At the PBE force theorem level, α-manganese arsenide [#194] (transition: Curie) shows a Weiss constant θ from force-theorem Jij of 675 K, a spin-wave bandwidth (magnetic force theorem) of 186 meV and a spin-wave stiffness D from the magnetic force theorem of 432 meV Å². As measured, MnAs (P63/mmc) has a Curie-Weiss temperature of 285 K (NiAs type, from linear region above about 400 K, magnetic susceptibility).

According to PBE force theorem, AlBCoO4 [#82] (transition: Néel) has a Weiss constant θ from force-theorem Jij of -45 K, a spin-wave bandwidth (magnetic force theorem) of 9 meV and a magnon speed vm (force theorem) of 4.0 km s⁻¹.

According to PBE force theorem, Mn5P2Se2 [#49] (transition: Néel) has a Weiss constant θ from force-theorem Jij of -2786 K, a spin-wave bandwidth (magnetic force theorem) of 201 meV and a magnon speed vm (force theorem) of 54.7 km s⁻¹.

At the PBE force theorem level, Fe9Si2Ti7 [#166] (transition: Curie) shows a Weiss constant θ from force-theorem Jij of 1035 K, a spin-wave bandwidth (magnetic force theorem) of 595 meV and a spin-wave stiffness D from the magnetic force theorem of 663 meV Å².

According to PBE force theorem, CoGeIrMn [#216] (transition: Curie) has a Weiss constant θ from force-theorem Jij of 906 K, a spin-wave bandwidth (magnetic force theorem) of 455 meV and a spin-wave stiffness D from the magnetic force theorem of 660 meV Å².

At the PBE force theorem level, Co3Fe2Mn2Ni [#123] (transition: Curie) shows a Weiss constant θ from force-theorem Jij of 1526 K, a spin-wave bandwidth (magnetic force theorem) of 942 meV and a spin-wave stiffness D from the magnetic force theorem of 467 meV Å².

At the PBE force theorem level, HfIr2Mn [#225] (transition: Curie) shows a Weiss constant θ from force-theorem Jij of 267 K, a spin-wave bandwidth (magnetic force theorem) of 34 meV and a spin-wave stiffness D from the magnetic force theorem of 108 meV Å².

According to PBE force theorem, Ba2CrO6Ru [#166] (transition: Curie) has a Weiss constant θ from force-theorem Jij of -666 K and a spin-wave bandwidth (magnetic force theorem) of 224 meV.

At the PBE force theorem level, LaMnSi [#129] (transition: Néel) shows a Weiss constant θ from force-theorem Jij of -388 K.

According to PBE force theorem, FeSiZr [#62] (transition: Curie) has a Weiss constant θ from force-theorem Jij of 742 K, a spin-wave bandwidth (magnetic force theorem) of 312 meV and a spin-wave stiffness D from the magnetic force theorem of 495 meV Å².